Crystal	Space group	Case	Theory	Remark	Result
SrPbSb2	P4/mmm, tetragonal	-	PBEsol	-	ΔEf -0.47 eV atom⁻¹
LuAuO2	R-3m, rhombohedral	temperature: 300	Boltzmann equation in r2SCAN	-	mean phonon thermal conductivity at 300 K calculated with the r2SCAN functional 7.6 W/m·K; smallest eigenvalue of the κL tensor at 300 K (r2SCAN-BTE) 6.01 W/m·K; κph anisotropy ratio (max/min, 300 K, r2SCAN-BTE) 1.40; average phonon linewidth-to-frequency ratio at 300 K from the Boltzmann transport equation with r2SCAN 3.6 %; fractional contribution of intermode tunnelling to κph at T = 300 K from the phonon Boltzmann equation in r2SCAN 2 %
YGaO3	P6_3/mmc, hexagonal	-	HSE06	-	net magnetization 0.00 Bohr magnetons per atom
SrCoB	P4/nmm	-	isotropic Eliashberg theory in PBEsol	-	isotropic Migdal–Eliashberg critical temperature 0.0 K
AgSb2Se3Cl	P2_1/m, monoclinic	-	PBEsol, on the structure from r2SCAN+rVV10, of the electrons alone, at long wavelengths	-	refractive index calculated with the PBEsol functional 3.954; PBEsol birefringence 1.360
Cs3AgGe4	Pmmn, orthorhombic	temperature: 300	r2SCAN	-	four-phonon scattering fraction for heat-carrying modes at 300 K from the Boltzmann transport equation with r2SCAN 16 %; thermal-conductivity-weighted median phonon mean free path at 300 K from r2SCAN BTE calculations 6.7 nm
NaCaTaS4	Pnma, orthorhombic	-	r2SCAN+rVV10	-	formation energy ΔEcp relative to the most competing phases 25 meV/atom
CsInGeTe4	I222	element: In	PET-OMAD, harmonic (on a structure that the potential relaxed and DFT didn't)	-	lowest Γ-point optical phonon frequency from a machine-learned potential (negative if imaginary) -16 cm^-1; maximum phonon frequency at Γ from a machine-learned interatomic potential (no NAC) 229 cm^-1; MLIP-predicted frequency of the softest cell-doubling mode (negative for an unstable mode) -10 cm^-1; largest imaginary phonon frequency from a machine-learning potential (given as negative, 0 if none) -16 cm^-1; maximum phonon frequency (machine-learning potential) 232 cm^-1
Ga2GeSe2	P3m1, trigonal	-	r2SCAN+rVV10	-	me* 0.13 m₀
Ti5ZnSb3	P63/mcm	-	r2SCAN, for the best-conducting or the mean polarisation	above a zero of ε1 at 0.41 eV that is too damped to count	lowest plasmon energy (best-conducting or mean polarization) 17.79 eV
1T-RhTe2	-	-	r2SCAN+rVV10	-	spin polarization of the current (negative for minority spin) 0.0 %; √⟨v_F²⟩ 7.01 10⁵ m/s; minimum plasma energy ħω_p over all directions 4.31 eV; ρ0λ 12.8 10⁻¹⁶ Ω m²; ρ0λ along the optimal transport axis 11.0 10⁻¹⁶ Ω m²; (ρλ)_max (worst axis) 19.4 10⁻¹⁶ Ω m²
Zn4AsTe2Br	I-4, tetragonal	-	HSE06	-	calculated smallest direct band-gap energy Eg,dir 2.23 eV